Computed values

Compound & Symmetry & Case & Theory & Calculated band gap [eV] \\
\hline
Ge4RuP4 & P1 & -2.25% uniaxial strain along [100], other dimensions held & B3LYP & 2.44 \\
SnBi₂ZrO₆ & R3 & shear strain of +1.5% between the [0001] and [11̄00] directions & r²SCAN50 & 5.06 \\
NiCu5Al4 & P3m1 & - & HSE & 0.00 \\
Mg₂GaO₄ & I4/mmm & - & r²SCAN & 0.00 \\
ordered Mg₀.₂Hg₀.₈S₀.₄Se₀.₆ & R3m & - & HSE & 0.35 \\
Pt3ZnPbSb & Cm & - & r²SCAN & 0.00 \\
Zr₄HfAlN₆ & C2/m & (001) biaxial strain, ε = +0.5% & HISS & 0.00 \\
TaWV₂Se₈ & Imm2 & ISPIN = 1 & r²SCAN & 0.00 \\